First-principles data

Formula  Symmetry  Functional  Remark  Result
MgCdZn₂S₄  Amm2  DFT (PBEsol)  -  harmonic average of the effective mass of holes over crystal directions 0.507 m0; shear modulus (VRH average) 15.11 GPa; VRH Young's modulus 41.93 GPa; Poisson's ratio (Voigt–Reuss–Hill average) 0.387; longitudinal wave velocity of the polycrystalline aggregate 4.738 km s⁻¹
Sr₃Sc₂O₅S  P4/mmm  DFT (LDA)  doubtful  harmonic average of the effective mass of holes over crystal directions 0.942 m0
CsBeBr₂Cl  Cmc2₁  DFT (r2SCAN)  doubtful  harmonic average of the effective mass of holes over crystal directions 1.830 m0
CsNaMgSe2  I-4m2  optB88-vdW  -  harmonic average of the effective mass of holes over crystal directions 1.384 m0
ordered Mg₀.₂₅Hg₀.₇₅S  P4̄m2  HLE17  -  harmonic average of the effective mass of holes over crystal directions 0.375 m0
K3MgZnBiO6  C2  DFT (r2SCAN)  doubtful  harmonic average of the effective mass of holes over crystal directions 2.716 m0
SrBi2S4  R-3m  mBEEF  -  harmonic average of the effective mass of holes over crystal directions 0.926 m0
Sr₂Zr₃O₈  C2/m  DFT (PBEsol)  -  harmonic average of the effective mass of holes over crystal directions 2.186 m0; shear modulus (VRH average) 48.31 GPa; VRH Young's modulus 127.0 GPa; ω_max(Γ) of the simulation cell 636.6 cm^-1; Poisson's ratio (Voigt–Reuss–Hill average) 0.315; longitudinal wave velocity of the polycrystalline aggregate 6.057 km s⁻¹
ScInS₂  P6₃/mmc  DFT (PBEsol)  doubtful: the gap is so narrow that the bands may be inverted  harmonic average of the effective mass of holes over crystal directions 0.256 m0
MgCdZn2Se4  I-42m  DFT (r2SCAN)  -  harmonic average of the effective mass of holes over crystal directions 0.351 m0; ω_max(Γ) of the simulation cell 303.8 cm^-1
Cs₂Ca₂SbBi  P4mm  PBEsol+D3(BJ)  doubtful  harmonic average of the effective mass of holes over crystal directions 2.768 m0
BaFeAsO6  P312  DFT (PBEsol)  not the ground state  harmonic average of the effective mass of holes over crystal directions 2.529 m0; shear modulus (VRH average) 47.67 GPa; VRH Young's modulus 125.1 GPa; C11 222.6 GPa; C12 100.6 GPa; C13 61.00 GPa
Rb₃AuCl₂  Immm  DFT (PBEsol)  -  harmonic average of the effective mass of holes over crystal directions 1.413 m0; shear modulus (VRH average) 7.13 GPa; VRH Young's modulus 18.36 GPa; Poisson's ratio (Voigt–Reuss–Hill average) 0.287; longitudinal wave velocity of the polycrystalline aggregate 2.461 km s⁻¹
Sr₂CaSe₃  P3̄m1  WC  -  harmonic average of the effective mass of holes over crystal directions 0.403 m0
CaAl₂Te₄  Cccm  DFT (r2SCAN)  doubtful  harmonic average of the effective mass of holes over crystal directions 0.490 m0
Sc2Bi3Sb3S12  R3  DFT (LDA)  -  harmonic average of the effective mass of holes over crystal directions 0.860 m0; mixing energy relative to ScBi₃S₆ and ScSb₃S₆ in the R3̄ structure 0.075 meV atom⁻¹
CsKRb₂Mg₄Sb₄  I4mm  DFT (r2SCAN)  -  harmonic average of the effective mass of holes over crystal directions 0.547 m0; ω_max(Γ) of the simulation cell 266.0 cm^-1; mixing energy relative to CsRbMg₂Sb₂ and KRbMg₂Sb₂ in the P4mm structure 1.778 meV atom⁻¹
RuAsP  Pmn2₁  optB88-vdW  -  harmonic average of the effective mass of holes over crystal directions 0.315 m0
Mg₃CdSTe₃  R3m  rev-vdW-DF2  -  harmonic average of the effective mass of holes over crystal directions 0.328 m0
NaICl2  R-3m  DFT (r2SCAN)  -  harmonic average of the effective mass of holes over crystal directions 1.745 m0
MgZnGe₂O₆  R3  DFT (PBEsol)  doubtful  harmonic average of the effective mass of holes over crystal directions 2.174 m0
BiSeO  I4/mmm  DFT (r2SCAN)  -  harmonic average of the effective mass of holes over crystal directions 0.628 m0
SrPtWO6  P312  DFT (PBEsol)  -  harmonic average of the effective mass of holes over crystal directions 1.572 m0; shear modulus (VRH average) 38.71 GPa; VRH Young's modulus 102.9 GPa; C11 194.8 GPa; C12 108.4 GPa
In₂AlGaTe₄  P1  DFT (r2SCAN)  doubtful  harmonic average of the effective mass of holes over crystal directions 0.499 m0